First-principles data

Crystal, Space group, Case, lab value, Method, Remark, Result
BaInAlO₄, #107, -, -, r2SCAN, without LO-TO splitting, highest zone-center phonon 786 cm-1
AuPbBi, #156, "+2% biaxial strain in (0001), no Poisson relaxation", -, HSE06, -, calculated band gap 0.0 eV
rock-salt KBr, Fm-3m, -3% uniaxial strain along [111], "unstrained KBr (Fm-3m): a = 6.59 Å (298 K); unstrained KBr (NaCl type, Fm-3m): density = 2.75 g/cm³ (293 K, X-ray)", PBEsol, -, lattice constant a 6.540 Å; density 2.829 g/cm³; mean distance to the nearest neighbour 3.270 Å; shortest distance from Br to its first shell of neighbours 3.270 Å; longest distance from Br to its first shell of neighbours 3.270 Å; mean transverse strain 1.096 %
WPtNi₆, #123, -, -, r2SCAN, -, density 12.98 g/cm³; mean distance to the nearest neighbour 2.511 Å; lattice constant a 3.605 Å; lattice constant c 7.197 Å; mean distance from the Pt site to its 12 nearest neighbours 2.580 Å